DFT results

Q: What does DFT (r2SCAN) give for ZrIrSn (F-43m)?
A: The interband contribution to ε_2 at 0.5 eV is 25, the interband contribution to ε_2 at 0.75 eV is 7.9, the interband contribution to ε_2 at 1 eV is 3.7, the interband contribution to ε_2 at 1.25 eV is 2.8, the interband contribution to ε_2 at 1.5 eV is 2.9 and the interband contribution to ε_2 at 2 eV is 2.6.

Q: What does DFT (r2SCAN) give for Nb2Ru5SnB2 (P4/mbm)?
A: The interband contribution to ε_2 at 3 eV is 26 and the interband contribution to ε_2 at 5 eV is 13.

Q: What does DFT (r2SCAN) give for Sc3NiZn8 (R3m, no. 160)?
A: The interband contribution to ε_2 at 0.5 eV is 76, the interband contribution to ε_2 at 0.75 eV is 63, the interband contribution to ε_2 at 1 eV is 47, the interband contribution to ε_2 at 1.25 eV is 34, the interband contribution to ε_2 at 1.5 eV is 30 and the interband contribution to ε_2 at 2 eV is 19.

Task: estimate the DFT (r2SCAN) result for MoRhIr2 (Amm2, no. 38).
Answer: interband contribution to ε_2 at 3 eV 41 and interband contribution to ε_2 at 5 eV 10

Task: estimate the DFT (r2SCAN) result for FeGaAl (Pmmm, no. 47).
Answer: interband contribution to ε_2 at 0.5 eV 41, interband contribution to ε_2 at 0.75 eV 33, interband contribution to ε_2 at 1 eV 28, interband contribution to ε_2 at 1.25 eV 25, interband contribution to ε_2 at 1.5 eV 21 and interband contribution to ε_2 at 2 eV 19

Task: estimate the DFT (r2SCAN) result for Rh2Pt (Immm, no. 71).
Answer: interband contribution to ε_2 at 3 eV 15 and interband contribution to ε_2 at 5 eV 3.9

Q: What does r2SCAN+rVV10 give for Sr2Pd2Bi (C2/c, no. 15)?
A: The interband contribution to ε_2 at 0.5 eV is 43, the interband contribution to ε_2 at 0.75 eV is 19, the interband contribution to ε_2 at 1 eV is 18, the interband contribution to ε_2 at 1.25 eV is 21, the interband contribution to ε_2 at 1.5 eV is 19 and the interband contribution to ε_2 at 2 eV is 14.

Task: estimate the DFT (r2SCAN) result for Ti3Nb2Pt (Cmmm, no. 65).
Answer: interband contribution to ε_2 at 3 eV 17 and interband contribution to ε_2 at 5 eV 10

Task: estimate the DFT (r2SCAN) result for Co5Pt4 (I4/mmm, no. 139).
Answer: interband contribution to ε_2 at 0.5 eV 99, interband contribution to ε_2 at 0.75 eV 62, interband contribution to ε_2 at 1 eV 52, interband contribution to ε_2 at 1.25 eV 47, interband contribution to ε_2 at 1.5 eV 35 and interband contribution to ε_2 at 2 eV 26

Q: What does DFT (r2SCAN) give for BaPd2Ga5 (Immm)?
A: The interband contribution to ε_2 at 0.5 eV is 49, the interband contribution to ε_2 at 0.75 eV is 56, the interband contribution to ε_2 at 1 eV is 47, the interband contribution to ε_2 at 1.25 eV is 38, the interband contribution to ε_2 at 1.5 eV is 31 and the interband contribution to ε_2 at 2 eV is 21.

Task: estimate the r2SCAN+U result for Cu3MgFe4O12 (Im-3, no. 204).
Answer: interband contribution to ε_2 at 0.5 eV 14, interband contribution to ε_2 at 0.75 eV 8.9, interband contribution to ε_2 at 1 eV 13, interband contribution to ε_2 at 1.25 eV 12, interband contribution to ε_2 at 1.5 eV 7.7 and interband contribution to ε_2 at 2 eV 6.1

Task: estimate the r2SCAN+rVV10 result for La3Te2S (C2/m, no. 12).
Answer: interband contribution to ε_2 at 0.5 eV 53, interband contribution to ε_2 at 0.75 eV 40, interband contribution to ε_2 at 1 eV 23, interband contribution to ε_2 at 1.25 eV 8.8, interband contribution to ε_2 at 1.5 eV 4.9 and interband contribution to ε_2 at 2 eV 2.8

Task: estimate the DFT (r2SCAN) result for Ca2PtZn (P2_1/m, no. 11).
Answer: interband contribution to ε_2 at 3 eV 5.6 and interband contribution to ε_2 at 5 eV 4.5

Q: What does DFT (r2SCAN) give for Si3C (P-4m2, no. 115)?
A: The interband contribution to ε_2 at 0.5 eV is 7.4, the interband contribution to ε_2 at 0.75 eV is 3.9, the interband contribution to ε_2 at 1 eV is 3.0, the interband contribution to ε_2 at 1.25 eV is 2.8, the interband contribution to ε_2 at 1.5 eV is 2.8 and the interband contribution to ε_2 at 2 eV is 2.5.

Task: estimate the DFT (r2SCAN) result for GdCu4Ag (F-43m, no. 216).
Answer: interband contribution to ε_2 at 0.5 eV 141, interband contribution to ε_2 at 0.75 eV 48, interband contribution to ε_2 at 1 eV 21, interband contribution to ε_2 at 1.25 eV 11, interband contribution to ε_2 at 1.5 eV 10 and interband contribution to ε_2 at 2 eV 19

Q: What does DFT (r2SCAN) give for Pd5Zn2 (C2/c, no. 15)?
A: The interband contribution to ε_2 at 3 eV is 11 and the interband contribution to ε_2 at 5 eV is 5.8.